{"formula": "3C-silicon carbide", "case": "Ti on the C site (Ti_C), defect charge +2, off-center Ti resembling an interstitial next to a vacancy, scattering by free carriers excluded, 1e20 defects per cm³", "xc": "PBEsol (partly with r2SCAN force constants) + T-matrix and Boltzmann transport", "remark": "the same calculation in r2SCAN missed its lab check on dopants that give free carriers; the defect's scattering is probably a little low; may not be converged in the phonon mesh; from a small supercell, whose images affect the defect strongly", "decrease in the lattice contribution to the thermal conductivity at room temperature [%]": 65, "defect contribution to the thermal resistivity at room temperature [m K/kW]": 3.8}
{"formula": "wurtzite aluminum nitride", "sg": "P6₃mc", "case": "C at an interstitial site (Cᵢ), defects of charge -2 at 1×10²⁰ cm⁻³, no scattering by free electrons or holes, mean over crystal directions", "xc": "r2SCAN + T-matrix and Boltzmann transport", "remark": "this method missed its lab check on dopants that give free carriers; the defect's scattering is probably a little low", "decrease in the lattice contribution to the thermal conductivity at room temperature [%]": 59, "defect contribution to the thermal resistivity at room temperature [m K/kW]": 4.1}
{"formula": "wurtzite gallium nitride", "case": "F at an interstitial site (Fᵢ), defects of charge -1 at 1×10²⁰ cm⁻³, no scattering by free electrons or holes, mean over crystal directions", "xc": "HSE06 (partly with r2SCAN force constants) + T-matrix and Boltzmann transport", "remark": "the same calculation in r2SCAN missed its lab check on dopants that give free carriers; the defect's scattering is probably a little low", "decrease in the lattice contribution to the thermal conductivity at room temperature [%]": 30, "defect contribution to the thermal resistivity at room temperature [m K/kW]": 1.8}
{"formula": "diamond cubic silicon", "sg": "Fd3̄m", "case": "N at an interstitial site (Nᵢ), 1 × 10²⁰ cm⁻³ neutral defects, each with 1 unpaired spin", "xc": "HSE06 (partly with r2SCAN force constants) + T-matrix and Boltzmann transport", "remark": "the same calculation in r2SCAN missed its lab check; leaves out scattering by the defect's spin or reorientation; from a small supercell, whose images affect the defect strongly", "decrease in the lattice contribution to the thermal conductivity at room temperature [%]": 40, "defect contribution to the thermal resistivity at room temperature [m K/kW]": 3.8}
{"formula": "β-silicon nitride", "case": "P on the N site (P_N), neutral phosphorus relaxed away from the 6h nitrogen position, 1×10²⁰ defects per cm³, mean over crystal directions", "xc": "PBEsol (partly with r2SCAN force constants) + T-matrix and Boltzmann transport", "remark": "the same calculation in r2SCAN missed its lab check; may not be converged in the phonon mesh; this method makes the pure crystal's conductivity far too high; a defect's relative effect may be much too large", "decrease in the lattice contribution to the thermal conductivity at room temperature [%]": 48}
{"formula": "zinc-blende GaAs", "sg": "F-43m", "case": "La on Ga's site, neutral, La relaxed off the site, 1e20 defects/cm³", "xc": "r2SCAN + T-matrix and Boltzmann transport", "remark": "this method missed its lab check; rough, as an atom is too loosely held to be harmonic", "decrease in the lattice contribution to the thermal conductivity at room temperature [%]": 61, "defect contribution to the thermal resistivity at room temperature [m K/kW]": 37}
{"formula": "zinc-blende boron nitride", "case": "Ru on the B site (Ru_B), defects of charge +1 at 1 × 10²⁰ cm⁻³, no scattering by free electrons or holes", "xc": "HSE06 (partly with r2SCAN force constants) + T-matrix and Boltzmann transport", "remark": "the same calculation in r2SCAN missed its lab check on dopants that give free carriers; the defect's scattering is probably a little low; from a small supercell, whose images affect the defect strongly", "decrease in the lattice contribution to the thermal conductivity at room temperature [%]": 60, "defect contribution to the thermal resistivity at room temperature [m K/kW]": 1.6}
{"formula": "rhombohedral indium gallium zinc oxide", "sg": "R3m", "case": "Mg on the In site (Mg_In), ordered cell, q = +1, no phonon-electron scattering, n_def = 1e20 cm⁻³, isotropic average", "xc": "HSE06 (partly with r2SCAN force constants) + T-matrix and Boltzmann transport", "remark": "the same calculation in r2SCAN missed its lab check on dopants that give free carriers; the defect's scattering is probably a little low; the real, disordered material conducts heat much less well; probably a little high, from the phonon mesh", "decrease in the lattice contribution to the thermal conductivity at room temperature [%]": 24, "defect contribution to the thermal resistivity at room temperature [m K/kW]": 13}